[HSE06] CuAl7Ru8O32 (P-1, #2): calculated band gap = 1.20 eV
[r2SCAN+rVV10] Ba2InO (Cmcm): density = 5.86 g/cm³, energy above competing phases = 96 meV/atom, cohesive energy = 4.10 eV/atom, states at Fermi level = 0.31 per eV per atom
[HSE06] Be8Sn7GeAs16 (I-4, #82): volume = 21.8 Å³ per atom
[r2SCAN+rVV10] 1T-GeTe2 (P-3m1): formation energy = 0.08 eV per atom